Calculated properties

| Formula | Symmetry | Theory | Binding energy of a hydrogen-like donor [meV] | Orbital radius of a hydrogen-like donor [Å] | Static permittivity that screens a point charge |
|---|---|---|---|---|---|
| CrVO4-type indium orthophosphate | Cmcm, orthorhombic | r2SCAN | 107.26 | 8.4 | 8.3 |
| tetragonal Ca1 Mg4 S1 Se4 | I4/m, tetragonal | r²SCAN+rVV10 | 21.8 | 18.8 | 17.3 |
| trigonal Cs1 Hf2 In1 O12 Rb3 Sb1 Zr1 | P3m1, trigonal | PBEsol | 37.7 | 11.6 | 15.9 |
| tetragonal Cd1 Hg3 Se8 Zn4 | P-4, tetragonal | r²SCAN+rVV10 | 4.6 | 112.1 | 14.0 |
| monoclinic Ag1 Au1 O2 | P21/c, monoclinic | r2SCAN | 123.0 | 5.3 | 11.2 |
| rhombohedral As4 Ga1 In3 Te3 Zn3 | R3, rhombohedral | r²SCAN+rVV10 | 4.4 | 120.6 | 13.5 |
| rhombohedral Cd1 S2 Sn1 | R-3m, rhombohedral | r²SCAN+rVV10 | 0.3 | 218.7 | 113.4 |
| trigonal Cu1 Lu1 Se1 Te1 | P3m1, trigonal | r2SCAN | 54.1 | 8.0 | 16.0 |
| monoclinic Ca5 Ge2 S4 Se4 Sr1 | Cm, monoclinic | r²SCAN+rVV10 | 28.9 | 17.8 | 13.6 |
| AgInSi2As4 | I-4 | r2SCAN | 3.3 | 136.5 | 16.0 |
| CaMg4Se5 | I4/m | r²SCAN+rVV10 | 20.1 | 20.0 | 17.5 |
| calcium ferrite-type CaAl2O4 | Pnma | r2SCAN | 184.05 | 3.6 | 11.2 |
| zinc-blende aluminium arsenide | F-43m, cubic | r2SCAN | 47.6 | 14.6 | 10.2 |
| cubic Ca1 Mg1 Se2 | Fd-3m, cubic | r²SCAN+rVV10 | 42.8 | 12.8 | 13.1 |
| tetragonal mercury gallium sulfide | I-42m, tetragonal | r2SCAN | 30.1 | 22.3 | 10.7 |
| NaGaSe2 | I-42d | r²SCAN+rVV10 | 48.77 | 17.2 | 8.6 |